Relaxed structures from a DFT study of interstitial C near the interface of nitrided SiO2 on the polar faces of 4H-SiC

They can include metastable forms and reference structures, such as a clean host or a free molecule. Learned potentials proposed many of the starting structures, and made any amorphous part.

A periodic cell (C84H3N13O62Si122, charge -2), relaxed in r2SCAN:
284
Lattice="11.0972 0 0 -0.4268 11.089 0 -0.4669 -0.38 26.8402" pbc="T T T"
C 7.99 0.683 0.542
C 2.024 2.039 0.733
C 3.296 7.273 0.708
C 0.212 7.935 0.703
C 10.132 2.927 0.798
C 6.354 6.509 0.766
N 5.006 1.368 0.923
C 1.218 5.041 0.866
N 8.375 8.777 0.894
N 5.404 9.551 0.861
N 2.45 10.234 0.947
N 10.544 10.956 0.906
N 7.092 3.594 0.963
N 4.191 4.271 0.982
N 9.255 5.812 1.01
Si 9.725 1.129 1.312
Si 5.031 7.843 1.285
Si 1.999 8.534 1.341
Si 10.048 9.274 1.307
Si 7.099 10.001 1.256
Si 1.576 0.306 1.377
Si 6.688 1.883 1.356
Si 3.757 2.571 1.37
Si 0.762 3.318 1.428
Si 8.779 4.116 1.435
Si 5.846 4.766 1.433
Si 2.943 5.504 1.435
Si 8.057 7.067 1.419
Si 4.145 10.746 1.37
Si -0.153 6.233 1.477
C 9.682 1.12 3.216
C 6.71 1.847 3.245
C 4.997 7.762 3.202
C 1.994 8.485 3.237
C 10.127 9.224 3.215
C 7.131 10.02 3.186
C 1.58 0.366 3.258
C 3.714 2.578 3.262
C 0.746 3.32 3.296
C 8.833 4.075 3.301
C 5.859 4.818 3.299
C 2.882 5.552 3.3
C -0.118 6.275 3.326
C 7.982 7.046 3.286
C 4.146 10.721 3.255
Si 8.844 10.473 3.848
Si 6.279 0.131 3.869
Si 3.291 0.856 3.888
Si 0.301 1.586 3.885
Si 8.408 2.342 3.877
Si 5.429 3.079 3.896
Si 2.458 3.816 3.913
Si 10.546 4.551 3.919
Si 7.562 5.317 3.917
Si 4.588 6.049 3.902
Si 1.592 6.775 3.902
Si 9.691 7.526 3.906
Si 6.707 8.287 3.86
Si 3.712 8.996 3.86
Si 0.723 9.728 3.875
C 6.285 0.126 5.778
C 3.298 0.861 5.787
C 0.308 1.596 5.778
C 8.421 2.338 5.78
C 5.44 3.082 5.788
C 2.455 3.822 5.797
C 10.556 4.556 5.801
C 7.565 5.312 5.802
C 4.588 6.052 5.792
C 1.596 6.778 5.797
C 9.697 7.525 5.795
C 6.703 8.272 5.769
C 3.72 8.991 5.772
C 0.735 9.724 5.774
C 8.845 10.469 5.755
Si 1.587 0.359 6.394
Si 9.698 1.099 6.389
Si 6.715 1.848 6.407
Si 3.734 2.589 6.407
Si 0.742 3.323 6.402
Si 8.84 4.071 6.4
Si 5.858 4.813 6.415
Si 2.883 5.551 6.41
Si -0.121 6.292 6.405
Si 7.985 7.039 6.412
Si 5.004 7.773 6.41
Si 2.015 8.502 6.414
Si 10.123 9.249 6.407
Si 7.137 9.987 6.399
Si 4.149 10.718 6.405
C 1.585 0.359 8.278
C 9.69 1.098 8.275
C 6.708 1.855 8.303
C 3.734 2.595 8.289
C 0.737 3.329 8.289
C 8.83 4.08 8.277
C 5.85 4.813 8.308
C 2.88 5.555 8.293
C -0.131 6.3 8.285
C 7.982 7.037 8.309
C 4.995 7.771 8.307
C 2.007 8.505 8.315
C 10.12 9.254 8.305
C 7.128 9.988 8.299
C 4.143 10.719 8.307
Si -0.116 -0.111 8.931
Si 7.985 0.621 8.932
Si 5 1.359 8.934
Si 2.034 2.074 8.886
Si 10.095 2.832 8.868
Si 7.133 3.585 8.931
Si 4.145 4.319 8.941
Si 1.164 5.087 8.888
Si 9.268 5.797 8.925
Si 6.272 6.54 8.937
Si 3.29 7.275 8.95
Si 0.293 8.016 8.943
Si 8.413 8.766 8.933
Si 5.421 9.489 8.943
Si 2.431 10.229 8.946
C 2.039 2.068 10.749
C 10.084 2.835 10.721
C -0.112 -0.097 10.84
C 7.984 0.628 10.83
C 4.992 1.363 10.831
C 7.135 3.594 10.829
C 1.16 5.101 10.752
C 9.266 5.797 10.828
C 6.269 6.542 10.835
C 8.409 8.777 10.829
C 5.41 9.481 10.847
C 4.143 4.322 10.851
C 3.278 7.267 10.855
C 0.276 8.017 10.851
C 2.421 10.227 10.857
Si 0.728 3.332 11.159
Si 9.704 1.144 11.438
Si 6.699 1.869 11.441
Si 8.862 4.06 11.442
Si 7.986 7.045 11.428
Si 1.593 0.395 11.502
Si 3.699 2.592 11.462
Si 5.859 4.817 11.471
Si 2.84 5.538 11.481
Si -0.125 6.274 11.48
Si 4.98 7.749 11.487
Si 1.982 8.494 11.474
Si 10.116 9.278 11.467
Si 7.115 9.997 11.452
Si 4.136 10.725 11.46
C 0.73 3.323 12.886
C 9.721 1.169 13.34
C 6.68 1.881 13.314
C 7.99 7.056 13.293
C 7.109 10.006 13.344
C 3.684 2.607 13.373
C 8.896 4.052 13.369
C 5.892 4.826 13.387
C 2.823 5.499 13.414
C -0.136 6.252 13.429
C 4.964 7.716 13.415
C 1.964 8.49 13.358
C 10.11 9.313 13.379
C 4.136 10.709 13.354
C 1.592 0.416 13.493
Si 6.251 0.156 13.946
Si 0.355 1.831 13.915
Si 8.403 2.356 13.927
Si 2.215 3.736 13.899
Si -0.377 4.384 13.907
Si 7.643 5.331 13.912
Si 9.669 7.585 13.939
Si 3.681 8.981 13.919
Si 8.805 10.552 13.947
Si 3.333 0.884 14.003
Si 5.414 3.123 13.989
Si 1.563 6.736 14.034
Si 6.694 8.26 13.967
Si 4.543 5.957 14.055
Si 0.713 9.747 14.062
C 0.739 3.3 15.207
H 6.703 8.251 15.449
O 7.879 5.477 15.535
O 3.481 8.938 15.546
O 3.637 0.963 15.636
O 8.383 2.185 15.573
O 8.552 10.731 15.588
N 6.298 0.402 15.696
O 4.539 5.671 15.703
N 9.473 7.795 15.653
N 5.371 3.098 15.754
N 1.62 6.796 15.802
N 0.73 9.425 15.815
Si 7.92 0.746 16.195
Si 5.055 1.46 16.298
H 0.729 3.277 16.297
Si 2.125 8.421 16.271
Si 8.94 6.339 16.4
O 10.306 5.443 16.603
Si 4.994 4.482 16.738
Si -0.631 8.77 16.686
Si 0.578 6.233 17.067
O 6.109 5.155 17.723
O 8.207 6.77 17.748
O 0.015 7.646 17.677
O 7.917 0.845 17.778
O 3.905 3.913 17.843
O 2.592 8.363 17.797
O 9.772 9.668 17.84
O 4.92 1.52 17.918
O 1.147 5.573 18.432
Si 6.866 6.332 18.526
O 5.938 7.652 18.696
Si 3.975 2.569 18.766
O 0.239 0.637 18.878
O 2.518 1.898 18.919
Si 9.992 10.432 19.242
Si 7.599 0.348 19.272
Si 2.431 8.782 19.334
O 2.003 10.341 19.334
O 5.989 10.318 19.308
Si 1.709 0.69 19.57
Si 5.5 8.816 19.738
O 8.537 10.772 19.786
O 7.439 5.793 19.93
Si 0.716 6.225 19.894
O 1.414 7.728 20.044
O 3.91 8.745 19.984
O 7.395 1.692 20.139
O 10.154 6.14 20.069
O 4.587 2.764 20.241
O -0.4 9.765 20.583
Si 8.816 5.48 20.732
O 8.901 3.85 20.848
O 1.891 4.075 21.041
O 6.192 8.44 21.141
O 1.455 0.789 21.179
Si 7.889 2.677 21.339
C 1.38 5.203 21.28
Si 5.089 2.6 21.766
Si 0.208 10.63 21.844
O 6.521 3.363 21.89
O 5.424 1.055 22.163
O 8.595 6.106 22.199
O 7.593 10.398 22.15
O 8.623 1.809 22.497
Si 6.599 9.184 22.501
O 10.517 0.04 22.763
O 3.996 3.109 22.824
O 1.238 9.854 22.828
Si 8.958 0.304 23.001
Si 1.328 5.692 23.095
O 5.318 9.791 23.266
O 7.345 8.128 23.419
Si 5.275 0.219 23.544
Si 7.753 6.579 23.477
O 2.342 6.913 23.459
O 6.428 5.668 23.666
O -0.09 6.112 23.76
O 3.709 0.188 23.852
O 1.868 4.387 23.878
Si 3.241 3.613 24.154
Si 2.034 10.32 24.174
O 8.608 -0.028 24.561
O 4.604 7.262 24.67
O 6.141 0.854 24.777
O 8.649 6.529 24.797
Si 3.011 7.494 24.799
O 4.311 4.595 24.873
Si 5.346 5.828 24.851
O 2.612 9.037 24.942
O 1.5 0.092 25.136
O 2.73 2.425 25.127
Si 10.13 6.031 25.115
O -0.022 2.148 25.207
O 8.296 2.33 25.334
Si 7.607 0.84 25.522
O 9.968 4.446 25.459
Si 1.441 1.614 25.709
Si 9.754 2.885 25.828
O 2.544 6.68 26.126
O -0.288 7.132 26.13
O 6.193 5.904 26.214
H 0.802 4.67 26.615

A periodic cell (C84H3N13O62Si122), relaxed in r2SCAN:
284
Lattice="11.0972 0 0 -0.4268 11.089 0 -0.4669 -0.38 26.8402" pbc="T T T"
C 8.007 0.707 0.575
C 2.043 2.086 0.721
C 0.213 7.973 0.726
C 10.142 2.951 0.83
C 6.344 6.545 0.788
C 3.377 7.34 0.831
N 5.028 1.406 0.938
C 1.233 5.093 0.883
N 8.398 8.805 0.915
N 5.432 9.588 0.911
N 10.568 10.988 0.923
N 7.119 3.627 0.99
N 4.22 4.314 0.975
N 9.268 5.843 1.025
N 2.485 10.277 0.952
Si 9.753 1.145 1.337
Si 5 7.864 1.346
Si 2.091 8.519 1.295
Si 10.071 9.305 1.336
Si 7.116 10.012 1.291
Si 1.612 0.332 1.376
Si 6.698 1.923 1.369
Si 3.783 2.63 1.369
Si 0.789 3.368 1.44
Si 5.858 4.802 1.446
Si 2.987 5.634 1.383
Si 8.059 7.094 1.417
Si 4.164 10.773 1.377
Si 8.792 4.157 1.457
Si -0.133 6.275 1.491
C 9.706 1.15 3.239
C 2.004 8.529 3.244
C 10.143 9.262 3.244
C 7.158 10.046 3.221
C 1.601 0.398 3.267
C 6.732 1.873 3.262
C 3.733 2.611 3.271
C 0.768 3.353 3.308
C 8.853 4.106 3.322
C 5.878 4.848 3.318
C 2.908 5.578 3.3
C -0.096 6.306 3.341
C 8.004 7.074 3.3
C 5.056 7.808 3.275
C 4.165 10.753 3.271
Si 6.297 0.153 3.892
Si 3.31 0.887 3.898
Si 0.326 1.623 3.894
Si 8.428 2.369 3.902
Si 5.446 3.11 3.905
Si 2.481 3.861 3.913
Si 10.572 4.58 3.934
Si 7.576 5.348 3.933
Si 4.603 6.091 3.913
Si 1.627 6.811 3.905
Si 9.714 7.555 3.918
Si 6.731 8.316 3.899
Si 3.732 9.017 3.874
Si 0.75 9.752 3.884
Si 8.86 10.504 3.869
C 6.297 0.148 5.801
C 3.31 0.885 5.801
C 0.321 1.62 5.792
C 8.432 2.362 5.801
C 5.452 3.104 5.801
C 2.468 3.845 5.809
C 10.57 4.58 5.818
C 7.579 5.338 5.82
C 4.602 6.073 5.812
C 1.61 6.804 5.81
C 9.711 7.549 5.811
C 6.729 8.298 5.809
C 3.731 9.018 5.794
C 0.746 9.752 5.793
C 8.858 10.495 5.779
Si 1.601 0.382 6.402
Si 9.712 1.122 6.402
Si 6.726 1.87 6.42
Si 3.746 2.61 6.412
Si 0.759 3.346 6.411
Si 8.854 4.096 6.41
Si 5.871 4.836 6.423
Si 2.897 5.575 6.413
Si -0.103 6.316 6.411
Si 8.004 7.062 6.43
Si 5.018 7.796 6.42
Si 2.028 8.526 6.422
Si 10.139 9.271 6.417
Si 7.152 10.012 6.421
Si 4.16 10.739 6.416
C 1.602 0.372 8.293
C 9.71 1.111 8.29
C 6.726 1.868 8.32
C 3.751 2.607 8.299
C 0.755 3.341 8.303
C 8.847 4.094 8.291
C 5.868 4.827 8.32
C 2.896 5.569 8.303
C -0.114 6.315 8.298
C 8.002 7.05 8.329
C 5.012 7.785 8.323
C 2.024 8.519 8.332
C 10.137 9.267 8.321
C 7.147 10.004 8.322
C 4.159 10.734 8.324
Si -0.098 -0.1 8.94
Si 8.006 0.636 8.941
Si 5.016 1.371 8.941
Si 2.053 2.083 8.891
Si 10.112 2.844 8.873
Si 7.15 3.598 8.937
Si 4.162 4.33 8.94
Si 1.182 5.099 8.887
Si 9.285 5.809 8.931
Si 6.29 6.552 8.944
Si 0.31 8.028 8.949
Si 8.431 8.778 8.945
Si 3.307 7.286 8.953
Si 5.439 9.501 8.95
Si 2.449 10.243 8.954
C 10.101 2.836 10.731
C 8.007 0.635 10.847
C 5.011 1.366 10.846
C 2.06 2.065 10.762
C 7.154 3.597 10.84
C 1.179 5.103 10.755
C 9.283 5.8 10.839
C 6.29 6.545 10.848
C 8.433 8.78 10.849
C -0.093 -0.098 10.859
C 4.161 4.323 10.852
C 3.295 7.273 10.87
C 0.296 8.019 10.868
C 5.433 9.485 10.861
C 2.441 10.233 10.876
Si 0.748 3.332 11.154
Si 9.725 1.144 11.448
Si 6.718 1.872 11.446
Si 8.879 4.064 11.441
Si 8.005 7.047 11.436
Si 1.605 0.39 11.509
Si 3.721 2.596 11.461
Si 5.873 4.818 11.466
Si 2.864 5.536 11.468
Si -0.111 6.273 11.469
Si 5.003 7.751 11.492
Si 2.001 8.503 11.478
Si 10.135 9.278 11.482
Si 7.139 10 11.461
Si 4.158 10.726 11.466
C 0.748 3.318 12.883
C 6.701 1.878 13.322
C 8.009 7.05 13.311
C 9.743 1.166 13.358
C 3.701 2.601 13.379
C 8.91 4.05 13.38
C 5.899 4.82 13.382
C 2.842 5.494 13.404
C -0.121 6.244 13.423
C 4.983 7.716 13.426
C 1.982 8.49 13.376
C 10.125 9.298 13.413
C 7.132 10.003 13.357
C 4.154 10.706 13.367
C 1.603 0.401 13.535
Si 6.277 0.152 13.949
Si 0.376 1.834 13.915
Si 8.421 2.353 13.942
Si 2.233 3.73 13.884
Si -0.361 4.376 13.897
Si 7.639 5.319 13.901
Si 3.705 8.978 13.93
Si 3.35 0.879 14.021
Si 5.434 3.117 13.986
Si 4.558 5.953 14.048
Si 1.581 6.728 13.988
Si 9.689 7.565 13.952
Si 6.712 8.26 13.978
Si 8.824 10.547 13.965
Si 0.721 9.725 14.097
C 0.772 3.31 15.204
O 7.808 5.458 15.536
H 6.732 8.251 15.462
O 3.665 0.952 15.649
O 8.41 2.179 15.587
O 3.5 8.911 15.565
O 8.593 10.717 15.615
N 6.333 0.388 15.698
O 4.524 5.651 15.696
N 9.52 7.719 15.697
N 5.397 3.088 15.753
N 1.614 6.76 15.768
N 0.732 9.345 15.885
Si 7.951 0.737 16.206
Si 5.093 1.445 16.287
H 0.766 3.266 16.295
Si 2.153 8.373 16.267
Si 8.9 6.269 16.385
O 10.263 5.333 16.501
Si 4.996 4.467 16.726
Si -0.619 8.676 16.748
Si 0.57 6.06 16.897
O 6.079 5.161 17.733
O 7.947 0.842 17.788
O 3.902 3.877 17.824
O 8.243 6.677 17.775
O -0.019 7.417 17.79
O 2.567 8.268 17.804
O 4.964 1.484 17.906
O 9.801 9.506 17.941
O 1.093 5.456 18.325
Si 6.853 6.327 18.525
Si 4 2.518 18.722
O 5.981 7.685 18.666
O 0.247 0.574 18.806
O 2.523 1.868 18.853
Si 7.608 0.357 19.281
Si 2.476 8.77 19.322
O 2.029 10.314 19.304
O 5.987 10.338 19.311
Si 9.992 10.407 19.269
Si 0.439 6.549 19.407
Si 1.713 0.658 19.508
Si 5.537 8.826 19.734
O 8.541 10.762 19.793
O 7.386 5.806 19.951
O 1.409 7.7 19.998
O 3.939 8.71 19.97
O 7.416 1.703 20.145
O 10.106 6.175 20.072
O 4.579 2.72 20.204
C 1.354 4.909 20.603
O -0.376 9.767 20.598
O 1.728 3.863 20.73
Si 8.744 5.502 20.768
O 8.892 3.881 20.857
O 1.439 0.826 21.104
O 6.235 8.459 21.131
Si 7.88 2.693 21.353
Si 5.082 2.568 21.735
Si 0.209 10.686 21.84
O 6.492 3.366 21.869
O 5.408 1.043 22.185
O 8.531 6.128 22.222
O 7.578 10.446 22.175
O 8.611 1.853 22.523
Si 6.6 9.211 22.505
O 10.51 0.108 22.729
O 3.907 3.082 22.69
O 1.257 9.951 22.811
Si 8.955 0.346 23.027
O 2.228 7.107 23.018
O 5.285 9.78 23.241
O 1.831 4.443 23.366
O 7.346 8.165 23.432
Si 7.658 6.594 23.5
Si 5.27 0.206 23.574
O 6.3 5.736 23.645
Si 1.349 5.928 23.754
O -0.238 6.108 23.781
O 3.72 0.189 23.949
Si 3.132 3.663 23.975
Si 2 10.359 24.206
Si 2.846 7.509 24.54
O 8.639 0.005 24.586
O 4.422 7.261 24.614
O 4.187 4.611 24.735
O 6.158 0.823 24.79
Si 5.206 5.858 24.839
O 8.505 6.478 24.842
O 2.454 9.004 24.933
O 2.545 2.56 24.986
O 1.465 0.142 25.144
O -0.096 2.156 25.216
Si 9.996 6.051 25.186
O 1.963 6.303 25.221
O 8.251 2.35 25.372
O 9.931 4.458 25.498
Si 7.61 0.842 25.555
Si 1.384 1.667 25.699
Si 9.706 2.902 25.864
O 6.035 5.936 26.204
O -0.436 7.185 26.154
H 0.792 4.729 26.634

A periodic cell (C84H3N13O62Si122), relaxed in r2SCAN:
284
Lattice="11.0972 0 0 -0.4268 11.089 0 -0.4669 -0.38 26.8402" pbc="T T T"
C 7.988 0.683 0.545
C 2.027 2.036 0.73
C 3.292 7.272 0.705
C 0.211 7.934 0.703
C 10.133 2.92 0.798
C 6.353 6.503 0.764
N 5.007 1.361 0.926
C 1.217 5.041 0.866
N 8.378 8.77 0.893
N 5.408 9.55 0.868
N 2.451 10.233 0.947
N 10.545 10.954 0.902
N 7.098 3.592 0.967
N 4.193 4.267 0.979
N 9.255 5.812 1.011
Si 9.731 1.118 1.31
Si 6.683 1.886 1.349
Si 5.033 7.838 1.286
Si 1.998 8.535 1.339
Si 10.048 9.274 1.304
Si 7.106 9.991 1.257
Si 1.578 0.305 1.37
Si 3.759 2.571 1.367
Si 0.766 3.314 1.429
Si 8.78 4.121 1.429
Si 5.845 4.761 1.434
Si 2.946 5.498 1.431
Si 8.055 7.063 1.416
Si 4.141 10.742 1.363
Si -0.154 6.234 1.474
C 9.684 1.119 3.214
C 6.712 1.843 3.241
C 4.997 7.758 3.201
C 1.994 8.482 3.234
C 10.127 9.225 3.216
C 7.13 10.015 3.186
C 1.579 0.362 3.256
C 3.715 2.576 3.262
C 0.747 3.319 3.295
C 8.833 4.074 3.297
C 5.858 4.814 3.3
C 2.884 5.549 3.297
C -0.117 6.272 3.323
C 7.985 7.044 3.286
C 4.144 10.719 3.25
Si 8.838 10.473 3.847
Si 6.278 0.127 3.877
Si 3.289 0.855 3.893
Si 0.3 1.59 3.886
Si 8.408 2.339 3.888
Si 5.428 3.076 3.898
Si 2.455 3.814 3.914
Si 10.548 4.546 3.923
Si 7.559 5.314 3.921
Si 4.585 6.048 3.904
Si 1.593 6.772 3.91
Si 9.693 7.525 3.91
Si 6.701 8.284 3.862
Si 3.712 8.992 3.865
Si 0.723 9.724 3.877
C 6.276 0.126 5.779
C 3.29 0.86 5.786
C 0.299 1.594 5.777
C 8.412 2.339 5.781
C 5.432 3.081 5.786
C 2.447 3.821 5.796
C 10.548 4.556 5.801
C 7.558 5.312 5.801
C 4.581 6.051 5.791
C 1.588 6.778 5.798
C 9.689 7.525 5.794
C 6.695 8.271 5.769
C 3.711 8.992 5.771
C 0.727 9.723 5.774
C 8.835 10.468 5.753
Si 1.581 0.358 6.395
Si 9.689 1.098 6.391
Si 6.707 1.848 6.412
Si 3.727 2.587 6.407
Si 0.735 3.322 6.406
Si 8.832 4.071 6.404
Si 5.852 4.811 6.417
Si 2.876 5.551 6.412
Si -0.128 6.292 6.408
Si 7.979 7.038 6.414
Si 4.995 7.772 6.413
Si 2.008 8.501 6.418
Si 10.117 9.247 6.408
Si 7.128 9.988 6.403
Si 4.141 10.717 6.409
C 1.582 0.357 8.275
C 9.688 1.096 8.271
C 6.705 1.853 8.303
C 3.731 2.593 8.286
C 0.734 3.327 8.286
C 8.825 4.079 8.276
C 5.847 4.811 8.305
C 2.877 5.553 8.29
C -0.135 6.299 8.283
C 7.979 7.036 8.307
C 4.991 7.769 8.305
C 2.005 8.503 8.316
C 10.117 9.252 8.301
C 7.125 9.986 8.297
C 4.139 10.718 8.306
Si -0.118 -0.113 8.93
Si 7.984 0.621 8.931
Si 4.996 1.357 8.935
Si 2.033 2.071 8.884
Si 10.091 2.829 8.865
Si 7.129 3.583 8.932
Si 4.143 4.316 8.941
Si 1.162 5.086 8.885
Si 9.264 5.795 8.926
Si 6.269 6.537 8.938
Si 3.287 7.271 8.949
Si 0.289 8.014 8.944
Si 8.409 8.764 8.934
Si 5.418 9.486 8.942
Si 2.429 10.228 8.947
C 2.041 2.063 10.746
C 10.082 2.83 10.715
C 1.161 5.1 10.745
C -0.112 -0.101 10.836
C 7.985 0.627 10.83
C 4.99 1.36 10.831
C 7.135 3.591 10.828
C 4.143 4.319 10.847
C 9.265 5.794 10.827
C 6.269 6.537 10.833
C 8.41 8.774 10.827
C 5.411 9.478 10.844
C 3.276 7.265 10.855
C 0.275 8.013 10.851
C 2.422 10.227 10.858
Si 0.728 3.329 11.151
Si 9.706 1.139 11.437
Si 6.697 1.867 11.442
Si 8.861 4.059 11.439
Si 7.984 7.042 11.428
Si 1.587 0.39 11.499
Si 3.701 2.593 11.46
Si 5.858 4.814 11.472
Si 2.843 5.533 11.478
Si -0.128 6.271 11.477
Si 4.981 7.745 11.489
Si 1.981 8.494 11.474
Si 10.114 9.276 11.468
Si 7.116 9.994 11.454
Si 4.138 10.722 11.46
C 0.727 3.325 12.875
C 9.721 1.168 13.338
C 6.68 1.88 13.313
C 7.989 7.054 13.291
C 7.106 10.005 13.342
C 3.683 2.606 13.371
C 8.894 4.05 13.364
C 5.891 4.825 13.385
C 2.821 5.498 13.411
C -0.137 6.252 13.425
C 4.962 7.717 13.412
C 1.964 8.49 13.354
C 10.107 9.31 13.377
C 4.134 10.711 13.351
C 1.588 0.413 13.494
Si 0.355 1.837 13.901
Si 8.402 2.356 13.932
Si 2.209 3.734 13.886
Si -0.378 4.383 13.903
Si 7.642 5.329 13.913
Si 9.666 7.583 13.943
Si 3.679 8.982 13.921
Si 8.8 10.55 13.946
Si 6.252 0.156 13.95
Si 3.331 0.884 14.012
Si 5.416 3.122 13.991
Si 1.564 6.737 14.035
Si 6.692 8.259 13.969
Si 4.542 5.957 14.054
Si 0.71 9.741 14.063
C 0.738 3.299 15.196
H 6.701 8.25 15.45
O 7.879 5.472 15.533
O 3.477 8.948 15.544
O 3.639 0.963 15.638
O 8.387 2.185 15.574
O 8.557 10.731 15.585
N 6.3 0.403 15.696
O 4.535 5.666 15.697
N 9.469 7.79 15.653
N 5.37 3.098 15.753
N 1.625 6.801 15.798
N 0.721 9.422 15.814
Si 7.923 0.745 16.2
Si 5.057 1.46 16.304
H 0.728 3.273 16.286
Si 2.122 8.43 16.27
Si 8.944 6.328 16.398
O 10.318 5.434 16.576
Si 4.998 4.483 16.738
Si 10.458 8.766 16.69
Si 0.579 6.229 17.05
O 6.115 5.157 17.718
O 0.009 7.634 17.68
O 7.923 0.846 17.78
O 3.908 3.916 17.843
O 8.234 6.743 17.76
O 2.581 8.375 17.797
O 9.762 9.659 17.844
O 4.921 1.52 17.922
O 1.143 5.575 18.426
Si 6.877 6.326 18.525
O 5.965 7.657 18.686
Si 3.984 2.575 18.769
O 0.263 0.624 18.856
O 2.522 1.919 18.941
Si 10.001 10.436 19.238
Si 7.612 0.356 19.28
Si 2.458 8.799 19.334
O 6.009 10.319 19.317
O 2.038 10.356 19.357
Si 1.72 0.695 19.572
Si 5.525 8.813 19.734
O 8.558 10.799 19.797
O 7.439 5.788 19.936
Si 0.698 6.275 19.852
O 1.439 7.735 20.049
O 3.934 8.733 19.976
O 7.4 1.701 20.145
O 10.166 6.131 20.106
O 4.596 2.785 20.244
O -0.386 9.761 20.573
Si 8.805 5.479 20.747
O 8.915 3.853 20.868
O 1.978 4.199 21.036
O 6.208 8.427 21.14
O 1.44 0.803 21.178
Si 7.898 2.676 21.348
C 1.398 5.253 21.264
Si 5.102 2.605 21.764
Si 0.208 10.629 21.837
O 6.533 3.364 21.905
O 5.424 1.058 22.16
O 8.595 6.115 22.21
O 7.584 10.403 22.153
O 8.635 1.808 22.506
Si 6.595 9.184 22.497
O 10.519 0.023 22.767
O 4 3.113 22.82
O 1.246 9.855 22.819
Si 8.963 0.298 22.999
Si 1.326 5.71 23.137
O 5.304 9.786 23.254
O 7.338 8.138 23.433
Si 5.271 0.216 23.534
Si 7.744 6.59 23.48
O 2.367 6.906 23.463
O 6.42 5.674 23.666
O 1.861 4.372 23.848
O -0.097 6.113 23.77
O 3.707 0.196 23.856
Si 3.245 3.613 24.148
Si 2.033 10.325 24.165
O 8.615 -0.027 24.565
O 4.615 7.277 24.704
O 6.136 0.843 24.777
O 8.636 6.532 24.807
Si 3.024 7.507 24.807
O 4.291 4.614 24.873
Si 5.345 5.832 24.852
O 2.604 9.042 24.944
O 1.499 0.093 25.135
O 2.731 2.436 25.134
Si 10.111 6.032 25.123
O -0.02 2.157 25.215
O 8.287 2.33 25.342
Si 7.601 0.836 25.509
O 9.961 4.447 25.468
Si 1.443 1.614 25.7
Si 9.746 2.883 25.82
O 2.541 6.684 26.128
O -0.293 7.127 26.136
O 6.194 5.883 26.218
H 0.796 4.668 26.616
